The (111) surface of LaSbS (P21/m) was studied in r²SCAN+rVV10, where its ionization potential equals 3.49 eV.

Cd4Ta2O9 (P-3c1) (start: r²SCAN) was studied in GW (G₀W₀@r²SCAN), where its calculated bandgap equals 4.10 eV.